Calculated properties

crystal	space group	system	functional	remark	result
SnPbTe2	R-3m	-	a search for surface states (r2SCAN+rVV10)	may differ on a face or cut of like energy	calculated extent of unoccupied surface states into the band gap 0.00 eV; calculated extent of occupied surface states into the band gap 0.00 eV; calculated energy range of the band gap covered by surface states 0.00 eV
CuTiSi	Pnma	(101)-oriented surface	r²SCAN	-	work function 3.90 eV
AlMgCa	Imma	-	r²SCAN	-	atomic volume 24.2 Å3/atom
honeycomb layered Ni2BiNa3O6	-	-	r2SCAN+U	-	formation energy from the elements -1.51 eV per atom
Mo15WY16O48	P-1	(121)-oriented surface	r2SCAN+U	-	surface energy 1.61 J/m2
Mn2YGeC	Cmcm	-	r²SCAN	-	atomic volume 15.0 Å3/atom
Au9Ge2O11N	P1	(11-1)-oriented surface	r²SCAN	-	surface energy 0.16 J/m2
Sc3Te2S	C2/m	-	r2SCAN+rVV10	-	mass density 5.20 g/cm^3; decomposition energy (negative if stable) 68 meV per atom; E_coh 5.01 eV per atom; electronic density of states at the Fermi level N(EF) 0.36 per eV per atom